DFT results

Cd$_6$ZnSTe$_6$ (Cm), (100) biaxial strain, ε$_∥$ = +1%, ε$_⊥$ = 0
functional: GGA-PBEsol
calculated energy band gap: 0.55 eV

SeS$_2$ (C2), ordering with P1 symmetry, 67% of pairs unlike
functional: DFT-LDA
total energy with respect to the C2 configuration with 67% unlike-atom pairs: 0.000 meV/atom

Ba$_2$ZrSnO$_6$ (barium zirconium tin oxide) (P4/mmm)
functional: rigid-ion Morse (force field)
remark: without LO-TO splitting
highest Γ-point phonon frequency: 839 cm^-1

RuGa2 (Fddd)
functional: r²SCAN
G$_{VRH}$: 100.3 GPa
E$_{Hill}$: 253.8 GPa
VRH Poisson's ratio: 0.264
v$_L$ (polycrystal): 5.739 km s⁻¹
transverse acoustic velocity v$_T$ in polycrystalline form: 3.248 km s⁻¹